VRh2Ga (space group P4/mmm), Au substituting for Rh, 1 in 16
functional: r²SCAN
ΔE_sub: 1.14 eV

K2NiF4-type strontium orthotitanate, cerium replacing titanium, 1 in 5
functional: GGA-PBEsol
ΔE_sub: 1.88 eV

Pd6Ca2Sb3 (space group P31m), bismuth replacing antimony, 1 in 9
functional: r2SCAN+SOC
remark: doubtful: it includes the strain energy of another functional's geometry
ΔE_sub: 0.92 eV

K2NiF4-type ZrBa2O4, rubidium replacing barium, 1 in 10
functional: r²SCAN
ΔE_sub: 4.47 eV